{"compound": "Al₄Li₁₆SiTe₁₂", "space_group": "I23", "method": "hybrid DFT (HSE06)", "calculated minimum direct energy gap [eV]": 2.64, "ρ_calc [g/cc]": 3.79, "energy above the convex hull of competing phases [meV per atom]": 92}
{"compound": "NaGeB₆", "space_group": "Imma", "method": "hybrid DFT (HSE06)", "calculated minimum direct energy gap [eV]": 3.09}